1. YRu2BP (space group Cmcm): r2SCAN+SOC electronic density of states near the Fermi level (within about 0.4 eV) 0.500 states/eV per atom
2. TiMo2TaSe8 (space group #25), Mo-site Bi (site 2 of 2), 1 in 8: rVV10 electronic density of states near the Fermi level (within about 0.4 eV) 0.558 states/eV per atom
3. L12 TaCo3 (space group Pm-3m): vdW-DF2 electronic density of states near the Fermi level (within about 0.4 eV) 1.165 states/eV per atom
4. La3Au3Zn8 (space group #2), neutral Au self-interstitial, 28-atom cell: HSE06 electronic density of states near the Fermi level (within about 0.4 eV) 0.397 states/eV per atom